Computed values

Compound; Case; Method; Remark; Energy of dissociation at 0 K [eV]
gas-phase reaction RuS₂⁻ → RuS⁻ + S; -; ωB97M-V//ωB97X-D3(BJ); "not checked against measurements; unsure, as CCSD(T) disagrees; a ground state's spin is unsure"; 4.45
gas-phase dissociation GeEt3Cl⁻ → GeEt2Cl + C2H5⁻; -; ωB97M-V//ωB97X-D3(BJ); "not checked against measurements; the ion is at best metastable; a dipole-bound anion wouldn't show in this basis"; 3.16
gas-phase dissociation RhCp(PH3)⁺ → Rh(PH3)⁺ + Cp; -; ωB97M-V//ωB97X-D3(BJ); not checked against measurements; 3.49
the gas-phase dissociation AsFCl⁻ → AsF⁻ + Cl; -; ωB97M-V//ωB97X-D3(BJ); not checked against measurements; 3.77
gas-phase dissociation AlMe(NEtMe)⁺ → AlMe + NEtMe⁺ (rearranged); -; ωB97M-V//ωB97X-D3(BJ); not checked against measurements; 1.65
anion fragmentation (Hf(SH)₄⁻ → Hf(SH)₃ + SH⁻, gas phase); -; ωB97M-V//ωB97X-D3(BJ); not checked against measurements; 3.10
gas-phase dissociation Te(iPr)F⁺ → Te(iPr)⁺ + F; -; ωB97M-V//ωB97X-D3(BJ); not checked against measurements; 3.48
SbOBr₂⁻(g) → SbBr₂(g) + O⁻(g); -; ωB97M-V//ωB97X-D3(BJ); not checked against measurements; 5.49
WF + O⁺ dissociation channel of isolated WOF⁺; -; ωB97M-V//ωB97X-D3(BJ); not checked against measurements; 12.63
Te(CF₃) + Cl⁺ dissociation channel of isolated Te(CF₃)Cl⁺; -; ωB97M-V//ωB97X-D3(BJ); not checked against measurements; 6.44
the gas-phase dissociation Ir(MeCp)(C2H4)2⁺ → Ir(MeCp)(C2H4) + C2H4⁺; -; ωB97M-V//ωB97X-D3(BJ); not checked against measurements; 5.45
gas-phase dissociation InCl2(NMe3)⁺ → InCl(NMe3)⁺ + Cl; -; ωB97M-V//ωB97X-D3(BJ); not checked against measurements; 3.52
gas-phase dissociation ZnEt(OSiH3)⁻ → ZnEt⁻ + SiH3O; -; ωB97M-V//ωB97X-D3(BJ); not checked against measurements; 3.94
the gas-phase dissociation Co(allyl)(CO)⁻ → Co(CO)⁻ + allyl; -; ωB97M-V//ωB97X-D3(BJ); "not checked against measurements; spin-contaminated"; 3.01
reaction ReO₂H⁺(g) → Re(O)H⁺(g) + O(g); -; ωB97M-V//ωB97X-D3(BJ); "not checked against measurements; a ground state's spin is unsure"; 5.72
cleavage of free MoF₅(OH)⁺ into MoF₅ and OH with the charge remaining on MoF₅; -; ωB97M-V//ωB97X-D3(BJ); not checked against measurements; 1.13
gas-phase dissociation TeHEt⁻ (in loosely held pieces) → TeH + C2H5⁻; -; ωB97M-V//ωB97X-D3(BJ); not checked against measurements; 2.36
gas-phase dissociation InMe(nBu)⁻ → In(nBu)⁻ + CH3; -; ωB97M-V//ωB97X-D3(BJ); not checked against measurements; 2.27
gas-phase dissociation SiH(NMe2)⁻ → SiH + NMe2⁻; -; ωB97M-V//ωB97X-D3(BJ); "not checked against measurements; more diffuse functions might bind the anion more; the ion is at best metastable"; 3.62
gas-phase dissociation BMe2(SiCl3)⁺ → BMe(SiCl3)⁺ + CH3; -; ωB97M-V//ωB97X-D3(BJ); not checked against measurements; 2.13
gas-phase reaction PF₂Br⁻ → PF₂⁻ + Br; -; ωB97M-V//ωB97X-D3(BJ); not checked against measurements; 3.06
the gas-phase dissociation WO2F⁺ → WO2 + F⁺; -; ωB97M-V//ωB97X-D3(BJ); "not checked against measurements; spin-contaminated"; 13.81
gas-phase dissociation SiMe2(NEt2)⁺ → SiMe(NEt2) + CH3⁺; -; ωB97M-V//ωB97X-D3(BJ); not checked against measurements; 6.49
BCl(NH₂)⁻(g) → B(NH₂)(g) + Cl⁻(g); -; ωB97M-V//ωB97X-D3(BJ); not checked against measurements; 0.79
the gas-phase dissociation RuHCl⁺ → RuCl⁺ + H; -; ωB97M-V//ωB97X-D3(BJ); not checked against measurements; 2.07
formation of the MnH⁻ product ion from gas-phase MnH(CO)⁻ by CO loss; -; ωB97M-V//ωB97X-D3(BJ); "not checked against measurements; spin-contaminated"; 0.54
reaction GeOF⁺(g) → GeO⁺(g) + F(g); -; ωB97M-V//ωB97X-D3(BJ); not checked against measurements; 2.93
the gas-phase dissociation WCl5(OMe2)⁺ → WCl4(OMe2) + Cl⁺; -; ωB97M-V//ωB97X-D3(BJ); "not checked against measurements; far from the other functionals"; 7.33
the gas-phase dissociation CH3CF2⁻ → CF2 + CH3⁻; parent molecule: 1,1-difluoroethyl radical; ωB97M-V//ωB97X-D3(BJ); not checked against measurements; 3.19
reaction Pd(CO)⁺(g) → Pd⁺(g) + CO(g); -; ωB97M-V//ωB97X-D3(BJ); not checked against measurements; 1.46
the gas-phase dissociation IrBr(CO)2⁺ → IrBr(CO)⁺ + CO; -; ωB97M-V//ωB97X-D3(BJ); not checked against measurements; 2.14
gas-phase dissociation Hf(NMe2)3(OiPr)⁺ → Hf(NMe2)3 + OiPr⁺ (rearranged); -; ωB97M-V//ωB97X-D3(BJ); not checked against measurements; 4.00